Computed values

| Crystal | Method | Remark | Minimum energy thermochemically required for the reaction at 0 K [eV] |
|---|---|---|---|
| the gas-phase ion-pair formation e⁻ + SiCl3(O2CH) → SiCl3⁺ + O2CH⁻ + e⁻ | ωB97M-V//ωB97X-D3(BJ) | not checked against measurements | 9.37 |
| the gas-phase ion-pair formation e⁻ + NbCl5(CO) → NbCl4(CO)⁺ + Cl⁻ + e⁻ | r2SCAN-D4//ωB97X-D3(BJ) | not checked against measurements | 7.10 |
| RuF2⁺ + NH2 + 2e⁻ channel in electron ionization of gas-phase RuF2(NH2) | PBE0-D3(BJ)//ωB97X-D3(BJ) | not checked against measurements; a ground state's spin is unsure | 12.38 |
| gas-phase dissociative ionization e⁻ + Zr(CH2tBu)Cl3 → ZrCl3 + CH2tBu⁺ (rearranged) + 2 e⁻ | B2GP-PLYP-D3(BJ)//ωB97X-D3(BJ) | not checked against measurements | 9.41 |
| gas-phase dissociative ionization e⁻ + GeCpMe3 → GeMe3 + Cp⁺ + 2 e⁻ | PBE0-D3(BJ)//ωB97X-D3(BJ) | not checked against measurements | 10.94 |
| electron-induced breakup of a free Ir(NH2) molecule into atomic iridium, the NH2⁺ cation and 2 outgoing electrons | ωB97M-V//ωB97X-D3(BJ) | not checked against measurements | 14.22 |
| electron-induced breakup of a free SbOBr3 molecule into structurally rearranged SbOBr2⁺, a neutral bromine atom and 2 outgoing electrons | CCSD(T)//ωB97X-D3(BJ) | not checked against measurements | 11.02 |
| gas-phase dissociative electron attachment e⁻ + RuCp(SiH3)(CO) → RuCp(CO) + SiH3⁻ | PBE0-D3(BJ)//ωB97X-D3(BJ) | not checked against measurements | 2.08 |
| dissociative electron ionisation of isolated Hf(NH2)3 (products: Hf(NH2)2, NH2⁺, 2 e⁻) | CCSD(T)//ωB97X-D3(BJ) | not checked against measurements; the spin-orbit correction may lower a closed shell slightly too much | 15.31 |
| gas-phase dissociative electron attachment e⁻ + SeCl(NHMe) → Se(NHMe) + Cl⁻ | B2GP-PLYP-D3(BJ)//ωB97X-D3(BJ) | not checked against measurements | -1.02 |
| gas-phase dissociative ionization e⁻ + PMe2(SMe) → PMe2 + SMe⁺ + 2 e⁻ | CCSD(T)//ωB97X-D3(BJ) | not checked against measurements | 12.07 |
| Ta(SiH3)F3 + F⁺ + 2e⁻ channel in the electron ionization of gas-phase Ta(SiH3)F4 | PBE0-D3(BJ)//ωB97X-D3(BJ) | not checked against measurements | 23.29 |
| gas-phase dissociative ionization e⁻ + HfCp2Br → HfCpBr⁺ + Cp + 2 e⁻ | B2GP-PLYP-D3(BJ)//ωB97X-D3(BJ) | not checked against measurements | 11.21 |
| gas-phase dissociative ionization e⁻ + AlH(nBu) → Al(nBu)⁺ + H + 2 e⁻ | r2SCAN-D4//ωB97X-D3(BJ) | not checked against measurements | 9.20 |
| gas-phase dissociative electron attachment e⁻ + GeCl3(OEt) → GeCl3 + OEt⁻ | B2GP-PLYP-D3(BJ)//ωB97X-D3(BJ) | not checked against measurements | 2.12 |
| Mn(CO)3 + Br⁺ + 2e⁻ channel in the electron ionization of gas-phase MnBr(CO)3 | PBE0-D3(BJ)//ωB97X-D3(BJ) | not checked against measurements | 15.12 |